At the HSE06 ΔSCF on r2SCAN+rVV10 geometries level, a C atom (in C12H33N4Zr; bonded to 2 H, N and C; C-N 1.45 Å, C-C 1.53 Å; one of 3 alike) of reacted Zr(NEtMe)4 (turned into C12H33N4Zr (with H from the slab, on O)) on hydroxylated α-quartz SiO2(0001) (9.7 geminal OH/nm²) (θ = 0.70 nm⁻²) (remark: not checked against measurements; other products may be lower) shows a core-level C 1s binding-energy shift (relative to C bonded to 2 H, N and C in gaseous Zr(NEtMe)4) of -0.11 eV.